## Hf2S3Se (Pm)
HSE06+D3(BJ) results
remark: doubtful: it includes the strain energy of another functional's geometry
formation energy: -1.8 eV/atom

## In3AlN3As (Pm)
r2SCAN+rVV10 results
remark: doubtful: it includes the strain energy of another functional's geometry
formation energy: -0.4 eV/atom

## BaTa4O6 (P4/mmm)
HSE06 results
remark: doubtful: it includes the strain energy of another functional's geometry
formation energy: -2.6 eV/atom

## MgMnSi (No. 129)
rVV10 results
formation energy: -0.2 eV/atom

## Ga4NAsSb2 (P3m1)
PBEsol results
formation energy: 0.1 eV/atom

## HgMgSeTe (No. 31)
SevenNet-l3i5 (machine-learned potential) results
formation energy: -0.6 eV/atom

## ZnIn3AsTe4 (No. 1), P1 configuration, 39% heteroatomic pairs
PET-OMat-S (machine-learned potential) results
formation energy: -0.3 eV/atom

## Zn4N (Pm-3m)
HSE06 results
remark: doubtful: it includes the strain energy of another functional's geometry
formation energy: 0.4 eV/atom

## FeSbTe (No. 14)
PET-OMat-S (machine-learned potential) results
formation energy: -0.1 eV/atom

## Hf2Co3Si (No. 194)
MACE-MPA-0 (machine-learned potential) results
formation energy: -0.6 eV/atom

## AgVO3 (No. 148)
HSE06 results
formation energy: -1.7 eV/atom

## In8Al2P8BiSb (No. 6)
PBEsol results
formation energy: -0.2 eV/atom

## In7AlAs8 (No. 38)
LDA results
remark: doubtful: it includes the strain energy of another functional's geometry
formation energy: -0.2 eV/atom

## fergusonite LuNbO4 (C2/c)
PBEsol results
formation energy: -3.2 eV/atom

## Hf2ZrS4Te2 (No. 156)
rev-vdW-DF2 results
formation energy: -1.4 eV/atom

## CuAg2NbS3Te (No. 9)
optPBE-vdW results
remark: doubtful: it includes the strain energy of another functional's geometry
formation energy: -0.5 eV/atom

## TaCo7 (No. 225)
PBEsol results
formation energy: 0.0 eV/atom

## Pb4CdS5 (No. 166)
PBEsol results
formation energy: -0.5 eV/atom

## ZrV2Se4Te2 (No. 156), moments aligned ferromagnetically
r2SCAN+rVV10 results
remark: doubtful: it includes the strain energy of another functional's geometry
formation energy: -0.9 eV/atom

## Cs2InH5 (No. 123)
r2SCAN results
formation energy: -0.2 eV/atom

## AgAlSnS4 (No. 5)
PET-OMAD-S (machine-learned potential) results
formation energy: -0.5 eV/atom

## GeS2 (No. 92)
MACE-MPA-0 (machine-learned potential) results
formation energy: -0.3 eV/atom
experiment: GeS2 (phase not stated): formation enthalpy -125.4 kJ/mol (298 K)

## PdO2F (No. 20)
SCAN+rVV10 results
remark: doubtful: it includes the strain energy of another functional's geometry
formation energy: -0.7 eV/atom

## SnHg3S4 (Amm2)
r2SCAN results
remark: doubtful: it includes the strain energy of another functional's geometry
formation energy: -0.1 eV/atom

## Hf3VO8 (No. 115)
PBEsol results
formation energy: -3.1 eV/atom

## TaW7 (P4/mmm)
LDA results
formation energy: -0.1 eV/atom

## ZrV2C2 (R-3m)
r2SCAN results
formation energy: -0.7 eV/atom

## CrS2 (P-3m1)
rev-vdW-DF2 results
formation energy: -0.7 eV/atom

## KAsF4 (Pmn21)
r2SCAN results
remark: doubtful: it includes the strain energy of another functional's geometry
formation energy: -2.4 eV/atom

## CAl4Br6O (No. 160)
SevenNet-0+D3(BJ) (machine-learned potential) results
formation energy: -0.8 eV/atom

## SrCu2SnSb2 (No. 164)
r2SCAN+SOC results
formation energy: -0.3 eV/atom

## InGa2AlAs4 (I-4)
r2SCAN results
formation energy: -0.5 eV/atom